First-principles data

[r2SCAN+rVV10] Li2CuI3 (space group Cc): zz component of the Cu electric-field-gradient tensor in its principal axis system = -0.21 ×10²¹ V/m², EFG asymmetry (Cu) = 0.31, Cu NQCC (absolute value) = 1.10 MHz, highest Cu NQR frequency = 0.559 MHz